Simulation summary

## Ag3AuCu (space group C2/c, No. 15)
DFT (PBEsol) results
remark: doubtful: the cell and its end members may not have kept one structure
E_mix (ref. Au2Ag3 and Cu2Ag3, both Immm): -2.043 meV atom⁻¹

## Ag6Au3Cu (space group C2, No. 5)
GAM results
remark: doubtful: it includes the strain energy of another functional's geometry
E_mix (ref. Au2Ag3 and Cu2Ag3, both Immm): 1.780 meV atom⁻¹